DFT results

HfPtSSe3 in P3m1 was studied in PBEsol+D3(BJ)-ATM, where its density of states within about 0.2 eV of the Fermi level equals 0.168 states/eV per atom. Within DFT-PBE, Ag5CuIn2 in Pmm2, No. 25 (+3% uniaxial strain along [010], other dimensions held) is found to have a density of states within about 0.2 eV of the Fermi level of 0.346 states/eV per atom, an energy relative to the unstrained cell of 5.297 meV/atom and a uniaxial stress, positive in tension of 2.799 GPa. AlSb in R-3m (at 2 GPa) was studied in DFT-r2SCAN, where its density of states within about 0.2 eV of the Fermi level equals 0.487 states/eV per atom and its mean Fermi velocity equals 14.47 10⁵ m/s. Hf2ZrC3 in I4/mmm was studied in DFT-PBE, where its density of states within about 0.2 eV of the Fermi level equals 0.136 states/eV per atom. Within DFT-PBEsol, Ti2CN in P-6m2, No. 187 is found to have a density of states within about 0.2 eV of the Fermi level of 0.352 states/eV per atom. Pb2PdHgO4 in P4/mmm (on the lattice of Ba2PdHgO4) was studied in DFT-PBEsol (remark: doubtful), where its density of states within about 0.2 eV of the Fermi level equals 0.222 states/eV per atom. NbMo2 in P-3m1 (+2.4% biaxial strain in the (0001) plane) was studied in DFT-PBEsol, where its density of states within about 0.2 eV of the Fermi level equals 0.563 states/eV per atom and its mean in-plane stress, positive in tension equals 7.365 GPa. Within DFT-PBEsol, Zr4C3N in Pm-3m (on the lattice of Ti4C3N) is found to have a density of states within about 0.2 eV of the Fermi level of 0.166 states/eV per atom, a shear modulus (Hill average) of 289.3 GPa, a Young's modulus (Hill average) of 748.6 GPa, an elastic constant C11 of 1312 GPa, an elastic constant C12 of 252.1 GPa and an elastic constant C44 of 188.2 GPa.